PBE predicts that a V_Mg⁰ center in cubic Ag₂AlMg [Fm-3m] (32-atom supercell) has a mean outward NN displacement Δr around the defect of -0.167 Å and a maximum host-atom displacement Δr_max of 0.167 Å.
PBE gives a V_Zr⁰ center in rhombohedral Li₂O₆TeZr [R3] (40-atom supercell) a mean outward NN displacement Δr around the defect of 0.086 Å and a maximum host-atom displacement Δr_max of 2.441 Å.
PBEsol gives a neutral C vacancy (site 1 of 2) in SnC [P63mc] (32-atom cell) a mean outward NN displacement Δr around the defect of -0.064 Å and a maximum host-atom displacement Δr_max of 0.107 Å.
PBE predicts that a V_O⁰ center (site 4 of 6) in monoclinic ordered In₀.₅Ga₁.₅O₃ [Cm] (30-atom supercell) has a mean outward NN displacement Δr around the defect of 0.060 Å and a maximum host-atom displacement Δr_max of 0.248 Å.
PBE gives a V_Fe⁰ center (next to 4 Ni and 8 Pt) in tetragonal Fe₂Ni₃Pt₃ [P-4m2] (32-atom supercell) a mean outward NN displacement Δr around the defect of -0.009 Å and a maximum host-atom displacement Δr_max of 0.033 Å.
r2SCAN gives a V_Na⁰ center (11-fold site) in Na3As-type Na₃Sb (24-atom supercell) a mean outward NN displacement Δr around the defect of -0.111 Å and a maximum host-atom displacement Δr_max of 0.312 Å.
PBE gives a V_In⁰ center (site 3 of 3) in rhombohedral ordered In₀.₇₅Al₀.₂₅As [R3m] (32-atom supercell) a mean outward NN displacement Δr around the defect of -0.310 Å and a maximum host-atom displacement Δr_max of 0.349 Å.
LDA gives a neutral Sn vacancy in SnSi4C5 [R3m] (40-atom cell) a mean outward NN displacement Δr around the defect of -0.033 Å and a maximum host-atom displacement Δr_max of 0.158 Å.
r2SCAN gives a V_Sn⁰ center in trigonal ordered Si₀.₅Ge₀.₂₅Sn₀.₂₅ [P3m1] (36-atom supercell) a mean outward NN displacement Δr around the defect of -0.785 Å and a maximum host-atom displacement Δr_max of 2.554 Å.
PBE gives a neutral Cs vacancy in CsPbBr3 [I4/mcm] (30-atom cell) a mean outward NN displacement Δr around the defect of 0.154 Å and a maximum host-atom displacement Δr_max of 0.349 Å.
PBE predicts that a V_In⁰ center (next to 3 As and 1 Sb) in trigonal ordered InAs₀.₅Sb₀.₅ [P3m1] (biaxially strained by +1% in the (0001) plane, cell of 36 atoms) has a mean outward NN displacement Δr around the defect of -0.256 Å and a maximum host-atom displacement Δr_max of 0.470 Å.
LDA gives a V_Se⁰ center (next to 4 Cd) in rhombohedral Cd₅Mg₃Se₂Te₆ [R3m] (48-atom supercell) a mean outward NN displacement Δr around the defect of -0.041 Å and a maximum host-atom displacement Δr_max of 0.807 Å.
PBEsol predicts that a V_Ba⁰ center in tetragonal As₂BaMn₂ [I4/mmm] (25-atom supercell) has a mean outward NN displacement Δr around the defect of -0.030 Å and a maximum host-atom displacement Δr_max of 0.173 Å.
PBE gives a neutral N vacancy (site 8 of 8) in Si5GeN8 [Pm] (28-atom cell) a mean outward NN displacement Δr around the defect of -0.075 Å and a maximum host-atom displacement Δr_max of 0.155 Å.
PBEsol predicts that a V_Si⁰ center in FeB-type HfSi (32-atom supercell) has a mean outward NN displacement Δr around the defect of -0.029 Å and a maximum host-atom displacement Δr_max of 0.111 Å.
r2SCAN predicts that a neutral S vacancy (site 1 of 2) in Mg2SnS3 [Immm] (30-atom cell) has a mean outward NN displacement Δr around the defect of 0.034 Å and a maximum host-atom displacement Δr_max of 0.404 Å.